Simulation summary

PET-OMat-S (machine-learned potential) run on USb (001) (space group Fm-3m, cubic), t_film = 12.2 Å finished: surface energy γ = 0.60 J m-2
HSE run on La2Au2Ga (100) (space group P4/mbm, tetragonal), t_film = 11.8 Å (remark: doubtful: it includes the strain energy of another functional's geometry) finished: surface energy γ = 1.02 J m-2
r²SCAN+SOC run on In3GaAlSb5 (100) (space group Imm2, orthorhombic), t_film = 4.5 Å (remark: doubtful: it includes the strain energy of another functional's geometry) finished: surface energy γ = 0.41 J m-2
r²SCAN run on KRh2P2 (101) (space group I4/mmm, tetragonal), t_film = 7.4 Å finished: surface energy γ = 1.07 J m-2
GGA-PBEsol run on Co2Ni3 (0001) (space group R-3m, rhombohedral), t_film = 10.0 Å finished: surface energy γ = 2.20 J m-2
HSE run on InNiO3 (space group R3c), (11-20) surface, 10.4 Å film (remark: doubtful: it includes the strain energy of another functional's geometry) finished: surface energy γ = 0.94 J m-2
r²SCAN+SOC run on CaCu2As2 (100) (space group P4/nmm, tetragonal), t_film = 6.2 Å (remark: doubtful: it includes the strain energy of another functional's geometry) finished: surface energy γ = 0.79 J m-2
r²SCAN+SOC run on PbCd2SeTe2 (010) (space group Cm, monoclinic), t_film = 11.3 Å (remark: doubtful: it includes the strain energy of another functional's geometry) finished: surface energy γ = 0.23 J m-2
HISS run on Ba2BiSbO6 (010) (space group C2/m, monoclinic), t_film = 9.0 Å (remark: doubtful: it includes the strain energy of another functional's geometry) finished: surface energy γ = 0.98 J m-2
SevenNet-l3i5 (machine-learned potential) run on Sr2Ni3 (space group Cmce), (110) surface, 6.7 Å film finished: surface energy γ = 0.58 J m-2
GGA-PBEsol run on Au3Cu (110) (space group Pmmm, orthorhombic), t_film = 6.1 Å finished: surface energy γ = 1.28 J m-2
BEEF-vdW run on Co4ZnAl5 (space group P4/mmm), (110) surface, 6.0 Å film (remark: doubtful: it includes the strain energy of another functional's geometry) finished: surface energy γ = 1.84 J m-2
HISS run on Ba2RhNi2 (10-10) (space group R-3m, rhombohedral), t_film = 3.7 Å (remark: doubtful: it includes the strain energy of another functional's geometry) finished: surface energy γ = 0.43 J m-2
r²SCAN+D3(BJ)-ATM run on GaNbO4 (space group P2/c), (001) surface, 12.4 Å film finished: surface energy γ = 1.59 J m-2
r²SCAN run on Zr2S3 (space group C2/m), (010) surface, 10.7 Å film finished: surface energy γ = 0.76 J m-2
HSE run on CaZrV2O8 (100) (space group I-4m2, tetragonal), t_film = 3.5 Å finished: surface energy γ = 0.59 J m-2